DFT results

Q: What does DFT-r2SCAN give for largely disordered Mg3Re in contact with amorphous HfO2, with 4.5 interfacial O atoms per nm² (remark: a learned potential made the glass)?
A: The vacuum work function of the electrode cleaved from the insulator is 3.866 eV.

Task: estimate the DFT-r2SCAN result for PbSc on amorphous HfSiO4 (remark: a learned potential made the glass).
Answer: vacuum work function of the electrode cleaved from the insulator 3.180 eV and rigid work of separation 1.513 J/m²

Task: estimate the DFT-r2SCAN result for crystalline Pt3Ag in contact with amorphous ZrO2, with 2 interfacial O atoms per nm² (remark: a learned potential made the glass).
Answer: vacuum work function of the electrode cleaved from the insulator 6.016 eV and rigid work of separation 1.912 J/m²

Q: What does DFT-r2SCAN give for Cu3Mo in contact with amorphous ZrO2 (remark: a learned potential made the glass)?
A: The vacuum work function of the electrode cleaved from the insulator is 4.175 eV and the rigid work of separation is 1.523 J/m².

Task: estimate the DFT-r2SCAN result for crystalline MoTiN2 in contact with amorphous Al2O3, with 2 interfacial O atoms per nm² (remark: a learned potential made the glass).
Answer: vacuum work function of the electrode cleaved from the insulator 4.577 eV and rigid work of separation 2.522 J/m²

Task: estimate the DFT-r2SCAN result for crystalline Ag3Ni in contact with amorphous HfO2 (remark: a learned potential made the glass).
Answer: vacuum work function of the electrode cleaved from the insulator 4.577 eV and rigid work of separation 0.747 J/m²

Q: What does DFT-r2SCAN give for crystalline Ti3ZrC4 on amorphous ZrO2 with 4.5 O/nm² between them (remark: a learned potential made the glass)?
A: The vacuum work function of the electrode cleaved from the insulator is 4.810 eV.

Task: estimate the DFT-r2SCAN result for crystalline Ru3Pb in contact with amorphous ZrO2 (remark: a learned potential made the glass).
Answer: vacuum work function of the electrode cleaved from the insulator 4.236 eV and rigid work of separation 1.384 J/m²

Q: What does DFT-r2SCAN give for crystalline CrTa in contact with amorphous HfO2, with 7 interfacial O atoms per nm² (remark: a learned potential made the glass)?
A: The vacuum work function of the electrode cleaved from the insulator is 4.875 eV and the rigid work of separation is 2.836 J/m².

Task: estimate the DFT-r2SCAN result for IrZr in contact with amorphous ZrO2 (remark: a learned potential made the glass).
Answer: vacuum work function of the electrode cleaved from the insulator 3.519 eV and rigid work of separation 3.719 J/m²

Task: estimate the DFT-r2SCAN result for largely disordered Lu3Pt in contact with amorphous HfSiO4, with 4.5 interfacial O atoms per nm² (remark: a learned potential made the glass).
Answer: vacuum work function of the electrode cleaved from the insulator 3.149 eV

Q: What does DFT-r2SCAN give for crystalline HfTaN2 in contact with amorphous HfSiO4, with 7 interfacial O atoms per nm² (remark: a learned potential made the glass)?
A: The vacuum work function of the electrode cleaved from the insulator is 4.674 eV.

Q: What does DFT-r2SCAN give for largely disordered Mg3V in contact with amorphous HfO2, with 2 interfacial O atoms per nm² (remark: a learned potential made the glass)?
A: The vacuum work function of the electrode cleaved from the insulator is 3.652 eV and the rigid work of separation is 2.779 J/m².

Task: estimate the DFT-r2SCAN result for GaRe in contact with amorphous Al2O3 (remark: a learned potential made the glass).
Answer: vacuum work function of the electrode cleaved from the insulator 4.379 eV and rigid work of separation 0.716 J/m²

Q: What does DFT-r2SCAN give for crystalline Sr in contact with amorphous HfO2 (remark: a learned potential made the glass)?
A: The vacuum work function of the electrode cleaved from the insulator is 2.708 eV and the rigid work of separation is 2.541 J/m².

Q: What does DFT-r2SCAN give for Ir3Zn on amorphous HfSiO4 (remark: a learned potential made the glass)?
A: The vacuum work function of the electrode cleaved from the insulator is 4.467 eV and the rigid work of separation is 0.880 J/m².